DFT results

Crystal & System & Method & Remark & Initial-state Zn 1s binding-energy shift (relative to its element's mean in the defect-free film) [eV] & Initial-state Zn 1s binding-energy shift (relative to the same atom without the defect) [eV] \\
\hline
a-InGaZnO4 & Zn atom (bonded to 4 O; 2.31 Å from the defect) at interstitial H (charge -1; as a hydroxyl; nearest metals Zn at 2.3 Å, Ga at 2.3 Å, Ga at 2.5 Å, Ga at 2.6 Å and Zn at 2.9 Å) & r2SCAN & not checked against measurements; a learned potential made the glass; it may ionize in a larger cell; metals trap two of the electrons, and in HSE06 such forms are almost never as stable as charge +1; without the cell's charged background, about 0.2 eV higher per unit of positive charge; with the core hole its sign may differ & 0.32 & 0.57 \\